Computed values

Compound & Case & Theory & Remark & Second-moment width √M2 of the full In, Ga and H ESR hyperfine envelope [mT] & Standard deviation σ of the entire In, Ga and H hyperfine pattern in ESR after removing the nucleus with the largest contribution [mT] & Fractional spin participation ratio in a supercell of approximately 170 atoms \\
\hline
a-InGaZnO₄ (low density, 4.75 g/cc) & O vacancy (charge +1; the missing O was bonded to 2 In and 1 Ga; nearest metals Ga at 1.9 Å, In at 2.0 Å, In at 2.5 Å, Ga at 3.3 Å and In at 3.7 Å) & HSE06 on r2SCAN geometries & not checked against measurements; a learned potential made the glass; this form is never the stable one in HSE06 & 272.4 & 20.1 & 0.046 \\